{"compound": "Fr2RbScF6", "space_group": "No. 225", "method": "r2SCAN with spin–orbit coupling", "valence-band spin splitting [meV]": 0.00, "spin-splitting parameter α of the valence band [eV Å]": 0.00, "energy separation of the spin-split conduction bands [meV]": 0.00, "k-linear conduction-band spin-splitting coefficient [eV Å]": 0.00}
{"compound": "HfPd2Au", "space_group": "No. 123", "method": "r2SCAN", "Re ε_r at 633 nm wavelength": 8.0, "Im(ε) at 633 nm": 18}
{"compound": "TiNb5Sb2", "space_group": "No. 115", "method": "r2SCAN", "V/N [Å³/atom]": 18.3}
{"compound": "BaAu2Si2", "space_group": "No. 70", "method": "r2SCAN", "ħω_p [eV]": 3.13, "rms band velocity at the Fermi level [×10⁵ m/s]": 5.62, "bulk resistivity × electron mean free path [×10⁻¹⁶ Ω m²]": 29.4, "smallest intraband plasma frequency [eV]": 2.66, "highest plasma frequency ω_p in any direction [eV]": 3.37, "ρ_0λ along the best axis [×10⁻¹⁶ Ω m²]": 26.1}
{"compound": "C12H14CdI2N2", "space_group": "No. 15", "method": "r2SCAN+rVV10", "energy above the convex hull [meV atom⁻¹]": 132, "cohesion energy [eV/atom]": 4.62, "density [g/cm³]": 2.46, "ΔE_f with SOC [eV/atom]": -0.137}
{"compound": "LaZnFeSnO6", "space_group": "No. 7", "method": "HSE06", "computed band gap [eV]": 3.93}
{"compound": "VWCoIr", "space_group": "No. 47", "system": "193Ir Mössbauer effect", "method": "r2SCAN", "Ir isomer shift relative to Ir metal [mm/s]": 1.66}
{"compound": "YPt3Cu2", "space_group": "No. 191", "method": "r2SCAN", "DOS at E_F with SOC [per eV per atom]": 0.51, "spin-orbit-corrected cohesive energy E_coh [eV/atom]": 5.20}
{"compound": "La6RhTe2", "space_group": "P-62m", "method": "r2SCAN+rVV10", "spin contribution to the total magnetic moment with SOC [μB per formula unit]": 1.11}
{"compound": "C12H8Cl2MnN4", "space_group": "No. 14", "method": "r2SCAN+rVV10", "V/N [Å³/atom]": 11.5}
{"compound": "CuMg2GaS4", "space_group": "I-42m", "method": "r2SCAN", "electron band mass [mₑ]": 0.26}
{"compound": "starovaite (KCu5V3O13)", "method": "r2SCAN", "energy above the convex hull [meV atom⁻¹]": 12, "cohesion energy [eV/atom]": 4.96, "density [g/cm³]": 4.53}
{"compound": "barium manganese tantalate", "space_group": "No. 164", "method": "r2SCAN+U shifted to the HSE06 gap", "threshold energy for direct absorption of 1 per micrometer [eV]": 3.96, "computed absorption edge offset above E_g [eV]": 0.43, "threshold energy for direct absorption of 10 per micrometer [eV]": 5.27, "α at 589 nm (direct transitions only) [per μm]": 0.00, "maximum theoretical PV efficiency for a 0.5-micrometer-thick absorber (direct absorption only) [%]": 0.1}
{"compound": "V5Al2H2", "space_group": "No. 12", "method": "r2SCAN", "average atomic basin volume of vanadium from Bader analysis [Å3]": 12.9, "average atomic basin volume of aluminum from Bader analysis [Å3]": 15.2, "average atomic basin volume of hydrogen from Bader analysis [Å3]": 4.5}
{"compound": "Cs2CuI8", "space_group": "No. 2", "method": "r2SCAN+rVV10", "V/N [Å³/atom]": 42.6}
{"compound": "Zr6CoAs2", "space_group": "No. 189", "method": "r2SCAN", "ratio of absorption cross-section to particle volume for a small sphere suspended in water at wavelengths of 400 to 700 nm [μm²/μm³]": 15, "ratio of absorption cross-section to particle volume for a small sphere suspended in water at wavelengths of 700 to 1350 nm [μm²/μm³]": 4.2}
{"compound": "K2LaPaTe4", "space_group": "No. 10", "method": "HSE06", "computed band gap [eV]": 0.00}
{"compound": "Sb4Te3", "space_group": "No. 166", "method": "r2SCAN+rVV10", "DOS at E_F with SOC [per eV per atom]": 0.06}
{"compound": "LaUSe4", "space_group": "No. 12", "method": "HSE06", "computed band gap [eV]": 1.69}
{"compound": "Na2CuMnCl6", "space_group": "No. 1", "method": "r2SCAN+U", "hole eff. mass (6° from c) [mₑ]": 5.8, "hole mass m_h at 13° off the b-axis [mₑ]": 12}
{"compound": "RhSbF6", "space_group": "No. 225", "method": "r2SCAN", "modulus of hydrostatic compression [GPa]": 93.5}
{"compound": "NaFe3Al6Si6O21(BO3)3F", "space_group": "No. 160", "method": "r2SCAN+U", "principal EFG component V_zz at the B site [×10²¹ V/m²]": 2.89, "η of the EFG at B": 0.06, "absolute value of eQV_zz/h at the boron nucleus [MHz]": 2.83, "highest NQR transition frequency for B [MHz]": 1.42, "principal EFG component V_zz at the F site [×10²¹ V/m²]": -2.41, "η of the EFG at F": 0.08}
{"compound": "RhPtAl", "space_group": "No. 107", "method": "r2SCAN", "principal EFG component V_zz at the Rh site [×10²¹ V/m²]": 3.09, "η of the EFG at Rh": 0.00, "principal EFG component V_zz at the Al site [×10²¹ V/m²]": -0.32, "η of the EFG at Al": 0.00, "absolute value of eQV_zz/h at the aluminum nucleus [MHz]": 1.15, "highest NQR transition frequency for Al [MHz]": 0.344}
{"compound": "SrCu2", "space_group": "No. 12", "method": "r2SCAN", "resistivity–mean free path product along the worst axis [×10⁻¹⁶ Ω m²]": 26.9}
{"compound": "Pb3Zr2TiO9", "space_group": "No. 8", "method": "r2SCAN with spin–orbit coupling", "valence-band spin splitting [meV]": 12, "spin-splitting parameter α of the valence band [eV Å]": 0.36, "energy separation of the spin-split conduction bands [meV]": 15, "k-linear conduction-band spin-splitting coefficient [eV Å]": 0.34}
{"compound": "FePdAl2", "space_group": "No. 123", "method": "r2SCAN", "principal EFG component V_zz at the Fe site [×10²¹ V/m²]": 3.50, "η of the EFG at Fe": 0.00, "principal EFG component V_zz at the Pd site [×10²¹ V/m²]": -2.07, "η of the EFG at Pd": 0.00, "absolute value of eQV_zz/h at the palladium nucleus [MHz]": 33.1, "highest NQR transition frequency for Pd [MHz]": 9.92}
{"compound": "ordered ScHf0.75Zr0.25N2", "space_group": "No. 166", "method": "r2SCAN", "light transmittance τ_v of a 10 nm layer [%]": 90, "hyperbolic bandwidth [eV]": 0.00, "mean imaginary dielectric constant ε₂ due to interband transitions at wavelengths of 800 to 2500 nm": 1.3}
{"compound": "YScSbSe", "space_group": "No. 160", "method": "r2SCAN+rVV10", "imaginary dielectric function ε_2 (interband only) at 3 eV": 8.6, "imaginary dielectric function ε_2 (interband only) at 5 eV": 8.5}
{"compound": "VMnAl", "space_group": "No. 107", "method": "r2SCAN", "per-atom electron population of the occupied V(3d) states": 4.0, "centroid of the occupied V 3d PDOS (E_F = 0) [eV]": -1.73, "per-atom electron population of the occupied Mn(3d) states": 5.8, "centroid of the occupied Mn 3d PDOS (E_F = 0) [eV]": -2.53, "per-atom electron population of the occupied Al(3p) states": 2.6, "centroid of the occupied Al 3p PDOS (E_F = 0) [eV]": -3.27}
{"compound": "Ba4Pd3Zn", "space_group": "No. 25", "method": "r2SCAN", "density of states at the Fermi level [per eV per atom]": 0.57}
{"compound": "KSnMoF6", "space_group": "No. 143", "method": "r2SCAN+U", "hole eff. mass (ab plane) [mₑ]": 3.5}
{"compound": "Zr5Si3S", "space_group": "No. 193", "method": "r2SCAN", "imaginary dielectric function ε_2 (interband only) at 3 eV": 15, "imaginary dielectric function ε_2 (interband only) at 5 eV": 12}